{"compound": "splitting of adsorbed CF into adsorbed carbon and fluorine atoms on the ruthenium (0001) surface already carrying 3.9 oxygen atoms per square nanometer", "system": "1.02 nm² surface supercell", "method": "RPBE//rev-vdW-DF2", "activation energy from the adsorbed reactant [eV]": 1.22, "reverse barrier height, E_b,rev, from products at infinite separation on the surface [eV]": 1.22, "transition-state destabilization relative to the clean surface, both energies referenced to the gas (positive = less stable) [eV]": 0.78}
{"compound": "reaction Ru(EtCp)2* → Ru(EtCp)* + (EtCp)* on Al-terminated RuAl(100) precovered with 4.3 C2H5 per nm²", "system": "1.61 nm² surface supercell", "method": "r2SCAN+rVV10//rev-vdW-DF2", "remark": "the same calculation in rev-vdW-DF2 missed its lab check on clean surfaces' barriers; the saddle has no imaginary mode on a rigid slab; DFT didn't follow the whole path", "activation energy from the adsorbed reactant [eV]": 2.64, "transition-state energy referenced to the vapour-phase reactant [eV]": 1.90}
{"compound": "reaction Rh(EtCp)(cod)* → Rh(cod)* + (EtCp)* on Rh(211) precovered with 7.9 O per nm²", "system": "1.78 nm² cell, cod: 1,5-cyclooctadiene", "method": "rev-vdW-DF2", "remark": "this method missed its lab check on clean surfaces' barriers", "activation energy from the adsorbed reactant [eV]": 1.06}
{"compound": "SiH2Cl2* → SiHCl2* + H* on NiSi2(111), Si-terminated, 1.7 PF3 nm⁻² precoverage", "system": "1.15 nm² surface supercell", "method": "RPBE//rev-vdW-DF2", "remark": "an adsorbed state may be short-lived; the reactant is unbound in this method, so this means little", "activation energy from the adsorbed reactant [eV]": 0.60}
{"compound": "elementary step CH3CH(CH3)NCH* + * → CH3C(CH3)NCH* + H* on NiAl(100) with Al termination", "method": "rev-vdW-DF2", "remark": "this method missed its lab check", "activation energy from the adsorbed reactant [eV]": 1.02}
{"compound": "CH3CH(CH3)OH* → CH3CH(CH3)O* + H* on ethylbenzene-precovered Mo(110) (1.7 molecules/nm²)", "system": "1.75 nm² cell, PhEt: ethylbenzene", "method": "r2SCAN+rVV10//rev-vdW-DF2", "remark": "the same calculation in rev-vdW-DF2 missed its lab check on clean surfaces' barriers; the search may have missed a lower arrangement of the layer", "activation energy from the adsorbed reactant [eV]": 0.25}
{"compound": "reaction Cu(P(CH3)3)(acac)* → Cu(acac)* + P(CH3)3* on Al-terminated θ-CuAl2(001) precovered with 5.5 CH3 per nm²", "system": "1.83 nm² cell, acac: acetylacetonate", "method": "r2SCAN+rVV10//rev-vdW-DF2", "remark": "the same calculation in rev-vdW-DF2 missed its lab check on clean surfaces' barriers; the surface itself rearranges; the layer rearranges into a higher form than its reference, and a lower one may exist; it may split as it lands; the saddle has no imaginary mode on a rigid slab; further bonds break past the saddle", "activation energy from the adsorbed reactant [eV]": 1.43}
{"compound": "the reaction SiH3CH2CHCH2* → SiH2CH2CHCH2* + H* on Co/Si-terminated CoSi2(110)", "method": "optB88-vdW//rev-vdW-DF2", "remark": "the same calculation in rev-vdW-DF2 missed its lab check; it probably has a faster way to split; the saddle is mainly another motion than the bond's breaking", "activation energy from the adsorbed reactant [eV]": 0.61, "transition-state energy referenced to the vapour-phase reactant [eV]": -0.86}
{"compound": "reaction Ir(EtCp)(chd)* → Ir(EtCp)* + chd* on Ir(111) precovered with 5.6 CO per nm²", "system": "1.61 nm² cell, chd: 1,3-cyclohexadiene", "method": "RPBE//rev-vdW-DF2", "remark": "the barrier may be too high, as the path starts above the reactants' lowest state; DFT didn't follow the whole path; the reactant is unbound in this method, so this means little", "activation energy from the adsorbed reactant [eV]": 2.05}
{"compound": "the reaction SiH3CH3* → CH3* + SiH3* on Si-terminated tetragonal MoSi2(112) precovered with 9.7 CO per nm²", "system": "1.24 nm² cell", "method": "optB88-vdW//rev-vdW-DF2", "remark": "the same calculation in rev-vdW-DF2 missed its lab check on clean surfaces' barriers; the surface itself rearranges; the layer rearranges into a lower form than its reference; an adsorbed state may be short-lived; the layer has a lower arrangement that the search missed; the barrier may be too high, as the path starts above the reactants' lowest state; counts from the reactant's rearranged layer; the top may be too high, as its layer is in a higher form than the reactant's; may include a further rebuilding of the surface; only an estimate, as no saddle converged", "activation energy from the adsorbed reactant [eV]": 2.44}
{"compound": "splitting of Al(CH3)2F* into Al(CH3)F* and CH3* on the Ni2Al3(10-11) surface with aluminum as the outermost layer", "method": "RPBE//rev-vdW-DF2", "activation energy from the adsorbed reactant [eV]": 0.38, "transition-state energy referenced to the vapour-phase reactant [eV]": -0.73}
{"compound": "SiCl2I* dissociation into SiClI* and Cl* on the Si-terminated C49-TiSi2(021) surface (a < c < b)", "method": "RPBE//rev-vdW-DF2", "remark": "the surface itself rearranges; a bond is so stretched that an adsorbate may be little more than its pieces; further bonds break past the saddle", "activation energy from the adsorbed reactant [eV]": 0.07}
{"compound": "CH3CCH(ads) → CH2CCH(ads) + H(ads) on Al/Cu-terminated η2-CuAl(001) in the b < c < a axis setting", "method": "rev-vdW-DF2", "remark": "this method missed its lab check; the barrier may be too low, as DFT didn't follow the whole path", "activation energy from the adsorbed reactant [eV]": 1.21, "transition-state energy referenced to the vapour-phase reactant [eV]": -0.73}
{"compound": "the reaction ZrI4* → ZrI3* + I* on Al-terminated D023-ZrAl3(110)", "method": "RPBE//rev-vdW-DF2", "activation energy from the adsorbed reactant [eV]": 0.44, "transition-state energy referenced to the vapour-phase reactant [eV]": -0.82}
{"compound": "the reaction SiCl4* → SiCl3* + Cl* on Co/Si-terminated CoSi(100) precovered with 20.5 Co per nm²", "system": "1.17 nm² cell", "method": "RPBE//rev-vdW-DF2", "remark": "further bonds break past the saddle; the reactant is unbound in this method, so this means little", "activation energy from the adsorbed reactant [eV]": 0.57}
{"compound": "nitrogen loss from adsorbed HfHNF (HfHNF* → HfHF* + N*) on the Hf/N-terminated HfN(100) slab", "method": "optB88-vdW//rev-vdW-DF2", "remark": "the same calculation in rev-vdW-DF2 missed its lab check", "activation energy from the adsorbed reactant [eV]": 3.04}